Calculated properties

Within DFT (r2SCAN), a Zn atom (bonded to 4 O; 3.55 Å from the defect) at an O vacancy holding one H (charge +1; as H on metal; the missing O was bonded to 2 In and 2 Zn; nearest metals Zn at 1.9 Å, Zn at 2.2 Å, In at 2.4 Å, In at 2.4 Å and Zn at 3.1 Å) in amorphous In-Zn mixed oxide with a molar In-to-Zn ratio of 1:3 (remark: such values missed their lab check; a learned potential made the glass) is found to have a ⁶⁷Zn quadrupolar coupling constant C_Q of 12.1 MHz and a quadrupole asymmetry parameter η of 0.77.
The band of the Si-Cl stretch of Cl bonded to Si (one mode per cell) at the reacting site before the step Cl* + H* → HCl(g) (at neighbouring atoms of two dimers in one row (Si-Cl and Ge-H)) on otherwise clean Si(001)-2×1 (2.4 nm² cell) was studied in r2SCAN+rVV10, where its ω_harm equals 525 cm-1 and its harmonic frequency of the deuterated isotopologue (D replacing H) equals 525 cm-1.
a free-standing rutile (P42/mnm) SnO2(101) slab with 3 cation layers (unpassivated) was studied in r2SCAN+rVV10 (remark: the same calculation in HSE06 missed its lab check; the k-mesh can miss a band edge), where its IP (bulk VBM, average of both sides) equals 7.92 eV.
Within hybrid DFT (HSE06), C on Ge's site next to N on Ge's site in diamond-cubic Ge (Fd-3m) (at the measured lattice, charge 0, spin 1/2, about C3v symmetry, nucleus: Ge with 4 Ge at 2.44 to 2.47 Å, 3.54 Å from the atom with the most spin, mean of 3 alike) is found to have a net spin within the atom's Voronoi cell of 0.042 electrons, a s-orbital spin population in the atom's PAW sphere of 0.005 electrons, a p-projected spin magnetization within the atom's PAW sphere of 0.024 electrons and a Nd↑ − Nd↓ in the atom's PAW sphere of 0.001 electrons.
Within G0W0@ωB97X-D3(BJ)//ωB97X-D3(BJ), gaseous Ti(OMe)4(OMe2) (name: (dimethyl ether)tetramethoxotitanium) (remark: not checked against measurements) is found to have a vertical ionization energy from occupied level 1 (counted from the HOMO, degenerate levels as one) of 9.6 eV, a vertical ionization energy from occupied level 2 (counted from the HOMO, degenerate levels as one) of 10.1 eV, a vertical ionization energy from occupied level 3 (counted from the HOMO, degenerate levels as one) of 10.5 eV, a vertical ionization energy from occupied level 4 (counted from the HOMO, degenerate levels as one) of 10.8 eV, a vertical ionization energy from occupied level 5 (counted from the HOMO, degenerate levels as one) of 12.7 eV and a vertical ionization energy from occupied level 6 (counted from the HOMO, degenerate levels as one) of 13.6 eV.
The reaction Zn-O-H* + AlMe3 → Zn-O-AlMe2* + CH4 (next cycle's ligand exchange; following O-H* + ZnMe2 → O-ZnMe* + CH4 and then O-ZnMe* + H2O → O-Zn(OH)* + CH4; the grafted Zn is bonded to one O and one OH of the surface) on (101) surface of α-cristobalite SiO2 with 4.9 Q³ silanols per nm² (1.63 nm² supercell) was studied in HSE06-D3(BJ)//r2SCAN+rVV10 with a ωB97M-V cluster correction (remark: not checked against measurements; includes a rearrangement after desorption), where its desorption energy of the gas-phase product equals -0.09 eV.
diffusion of the interstitial O along the coincidence interface of C54 TiSi2(001) with two sheets of graphene (matched at 1:4 surface cells, rotated by 0.1°, graphene strained by -2.8% and -3.4%, with a the shortest axis and c the longest) was studied in rev-vdW-DF2 (remark: the same calculation in r2SCAN missed its lab check; an idealized interface), where its ΔE_seg (reference: same defect in bulk TiSi2, negative = segregation favored) equals -2.56 eV.
The complex formed by a C-for-O substitution and a Si-for-Hf substitution in ordered Hf0.5Zr0.5O2 (Pc, no. 7) (polar orthorhombic phase, Hf and Zr in alternate (001) planes, charge -2, at a 4-fold site of O, C1 symmetry, local vibrational mode: the highest of 3) was studied in DFT (r2SCAN) (remark: the structure may be metastable in r2SCAN), where its fractional contribution of the defect's carbon atom to the kinetic energy of the mode equals 0.66, its modal KE fraction (O neighbour, 1.70 Å from defect Si) equals 0.17 and its fractional contribution of the defect's silicon atom to the kinetic energy of the mode equals 0.13.
Within RPBE//r2SCAN+rVV10, the reaction O-H* + InCp → O-In* + CpH (first ligand exchange) on hydroxylated α-Al2O3(0001) surface bearing 15.3 bridging OH per nm² (1.37 nm² supercell) (remark: not checked against measurements) is found to have a ΔE_ads of the pre-reaction complex (negative when bound) of 0.28 eV, a ΔE_rxn (separated reactants → separated products) of 0.65 eV, a reaction energy from separated reactants to separated products at the most favorable site found of 0.29 eV, a ΔE_rxn from separated reactants to products still adsorbed on the surface of 0.92 eV and a desorption energy of the gas-phase product of -0.27 eV.
Within LAK on r2SCAN geometries, an O atom (bonded to 2 In and 2 Zn; 3.34 Å from the defect) at interstitial H (charge -1; as H on metal; nearest metals Zn at 1.7 Å, In at 1.9 Å, Zn at 2.8 Å, Zn at 3.0 Å and Zn at 3.4 Å) in amorphous In-Zn oxide (In:Zn = 2:1) (remark: such values missed their lab check; a learned potential made the glass; usually not the lowest form at this charge; includes a lasting rearrangement of the glass) is found to have a C_Q(¹⁷O) of 4.42 MHz.
gaseous TeO(OH)2 (name: dihydroxooxotellurium) was studied in binary-encounter-Bethe (BEB) theory on Hartree-Fock orbitals with an ωB97M-V threshold (remark: this method missed its lab check), where its peak electron-impact total ionization cross section (TICS) equals 8.53 Å².
Within harmonic transition-state theory on rev-vdW-DF2, the surface step Ru(acac)2(CO)2* → Ru(CH3C(O)CHC(CH2)O)(acac)(CO)2* + H* on a slab of Ru(0001) carrying 5.0 preadsorbed O atoms per nm² (1.59 nm² cell, acac: acetylacetonate) (remark: this method missed its lab check on clean surfaces' barriers; may be too fast, as any rise to the separated fragments isn't counted) is found to have a log10(kf/s⁻¹) at 200 °C of 12.6, a log10(kf/s⁻¹) at 300 °C of 12.5 and a log10(kf/s⁻¹) at 400 °C of 12.5.
A surface W atom (bonded to 2 O and 10 W, and to O and Ru of the adsorbate; 1.0 Å below the adsorbate-free surface's top heavy atom; W-O 2.07 to 2.08 Å, W-W 2.66 to 3.57 Å, W-adsorbate O 2.15 Å, W-adsorbate Ru 2.54 Å) beside reacted RuO4 (split into O2Ru (on W) and 2 × O (on W)) on W(110) with half a monolayer of O adsorbed at three-fold hollows in a (2×1) pattern (surface coverage 0.88 nm⁻²) was studied in RPBE ΔSCF on r2SCAN+rVV10 geometries (remark: its lab check passed, but had no case like this; other products may be lower), where its W 4f7/2 core-level binding energy (CLBE, Fermi-level reference, aligned to one measured peak) equals 31.75 eV and its W 4f7/2 BE shift from the substrate signal equals 0.35 eV.
interstitial hydrogen near the interfaces of a ZrO2/SiO2 bilayer dielectric on Si(001) (lower Si(001)/a-SiO2 interface 4, 0.3 Å into the SiO2, coordinated to 1 O at q = +1, to 1 Si at q = -1) was studied in hybrid DFT (HSE06) (remark: one site in one model; one charge is only metastable; its depth differs with its charge; this method missed its lab check; includes rebonding), where its ε_vert(0→-1) − EV(Si) equals 0.76 eV, its E_relax after vertical transition (0 → -1) equals 1.04 eV and its configuration coordinate displacement ΔQ for the 0/-1 transition equals 11.9 amu^½ Å.
The V_C–B complex in Ta2C (ditantalum carbide) (P-3m1, no. 164) (6-fold Ta-coordinated B, relative to the defect-free host, chemical potentials of α-rhombohedral B and pure C) was studied in PBEsol on rescaled r2SCAN geometries (remark: not checked against measurements), where its solution energy without ZPE correction equals 0.72 eV.
A Ga atom (neighbours O at 1.77, 1.87, 1.88 and 2.06 Å; nearest metal Ga at 2.95 Å; 2.31 Å from the defect) at an O vacancy (charge +2; the missing O was bonded to 1 In and 2 Ga; nearest metals Ga at 2.1 Å, Ga at 2.3 Å, In at 2.4 Å, Ga at 3.1 Å and Ga at 3.2 Å) in amorphous In-Ga oxide (In:Ga = 1:5) was studied in DFT (r2SCAN) (remark: such values missed their lab check; a learned potential made the glass; includes a lasting rearrangement of the glass), where its ⁷¹Ga quadrupole coupling C_Q (eQV_zz/h) equals -21.2 MHz and its quadrupole asymmetry parameter η equals 0.81.
Within rev-vdW-DF2//r2SCAN+rVV10, GeH4 adsorbed on bare GaN(10-10) (coverage 1.01 per nm², reacted: split into GeH3 (on N) and H (on Ga), 1 Ge-H bond opened) (remark: not checked against measurements; other products may be lower) is found to have a reaction energy for chemisorption from the gas, with reaction at the surface (negative = exothermic) of -1.83 eV.
Within optB86b-vdW on r2SCAN geometries, Mn in an interstitial position in HfB2 (hafnium diboride) (P6/mmm, no. 191) (remark: not checked against measurements; may not be converged with the cell's size; it pushes an atom of B off its site) is found to have an E_sol(Mn) vs. bulk Mn of 8.37 eV.
Within rev-vdW-DF2, an ordered monolayer of the sulfonic acid C8H18O3S (R-SO3H → RSO3* + ½ H2, R = octyl) on pristine Au(111) (3.43 molecules per square nanometre, with 1 in the computational cell) (remark: this kind of calculation missed its lab check; without the herringbone reconstruction) is found to have a monolayer thickness (top atom of the uncoated surface to top atom of the molecules, excluding H) of 9.6 Å.
Ti on Si's site near the interface of SiO2 on Si0.75Ge0.25(001) strained to Si (1.3 Å deep in the a-SiO2 layer measured from interface 1, bonded to 4 O) was studied in hybrid DFT (HSE06) (remark: one site in one model), where its net spin magnetic moment in charge state 0 equals 0.00 Bohr magnetons, its nearest-neighbour distance of the Ti atom (Ti–O), q = 0 equals 1.774 Å and its intrinsic atomic orbital charge, Ti atom, q = 0 equals 1.57 e.
An O atom (bonded to 2 In and 2 Zn; 3.39 Å from the defect) at an O vacancy holding one H (charge -1; as H on metal; the missing O was bonded to 4 Zn; nearest metals Zn at 1.7 Å, Zn at 1.7 Å, Zn at 1.9 Å, Zn at 2.3 Å and Zn at 3.2 Å) in amorphous In-Zn mixed oxide with a molar In-to-Zn ratio of 1:2 was studied in LAK on r2SCAN geometries (remark: such values missed their lab check; a learned potential made the glass; it may ionize in a larger cell; metals trap two of the electrons, and in HSE06 such forms are almost never as stable as charge +1; the sign means little, as η is near 1), where its C_Q(¹⁷O) equals 2.57 MHz.
Within hybrid DFT (HSE06), vanadium (V, which isn't a vacancy) on Ti's site in tetragonal SrTiO3 (I4/mcm) (net spin 0 μB at charge +1 and 1 μB at charge 0) (remark: the carrier changes its orbital on the way; depends on the cell's size; may include a distortion of the host itself; such barriers missed their lab check, and real ones can be far lower) is found to have a Marcus barrier for electron capture in charge state +1 of 0.01 eV, a height of the crossing point above the initial-state minimum in the configuration coordinate diagram, hole capture at q = 0 of 0.20 eV and a hole capture barrier from Marcus theory (initial charge state 0) of 0.13 eV.
Al(CH3CH(CH2)CH3)2Cl adsorbed on Al/Cu-terminated η2-CuAl(001) (axes b < c < a) was studied in detailed balance with unit sticking on optB88-vdW//rev-vdW-DF2 (remark: the same calculation in rev-vdW-DF2 missed its lab check on binding energies), where its lg(k_des/s⁻¹) at T = 200 °C equals -3.7, its lg(k_des/s⁻¹) at T = 300 °C equals 0.2 and its lg(k_des/s⁻¹) at T = 400 °C equals 2.9.
orthorhombic Pbca (antipolar) HfO2 doped with Ca at a 3.12% cation-site fraction and O-deficient through 1.56% compensating and 3.12% uncompensated O-site vacancies (fully relaxed Hf31CaO61 supercell, one special quasi-random structure) was studied in HSE06 on r2SCAN+rVV10 geometries (remark: not checked against measurements), where its HOMO energy relative to the polar Pca2_1 phase, anion-aligned equals -0.16 eV and its ΔEC relative to the polar Pca21 phase (aligned at the anions) equals 0.00 eV.